compound  symmetry  system  functional  remark  result
C_N substitutional defect at the 180° DW on (21-30) in wz-AlN  -  an IDB* with a kink every 2½ cells, whose step moves those kinks, at +4% biaxial strain across the polar axis, charge -1, one defect per 83 Å² of wall  r2SCAN on r2SCAN+rVV10 geometries  not checked against measurements; uncorrected for its images' field, which can attract the wall  binding energy to the wall (positive if they attract) 0.050 eV; size of its energy difference between the two domains 0.000 eV
wurtzite gallium mononitride  P6<sub>3</sub>mc  nitrogen-site vacancy neighboring substitutional tin on the gallium site (V<sub>N</sub>–Sn<sub>Ga</sub>), charge 0, atom: Sn with 3 N at 2.11 to 2.17 Å, part of the defect  r2SCAN  the vacancy's electrons may be shared out unevenly  Bader charge of Sn (ground state) 1.23 e
neutral N atom interacting with a neutral Pt atom in vacuum  -  lowest electronic state found, head-on collision, by centre-of-mass energy  scalar-relativistic CCSD(T)  not checked against measurements  distance of closest approach (at 300 eV) 0.671 Å; distance of closest approach (at 1000 eV) 0.4706 Å; distance of closest approach (at 3000 eV) 0.3166 Å
the gas-phase dissociative electron attachment e⁻ + SiMeF3 → SiMeF2 + F⁻  -  -  PBE0-D3(BJ)//ωB97X-D3(BJ)  not checked against measurements  thermochemical threshold energy at 0 K 3.56 eV